DFT results

* Fr2NaCmI6 (space group Fm-3m): DFT-HSE06 computed min. direct gap 4.16 eV, computed band gap with SOC 3.71 eV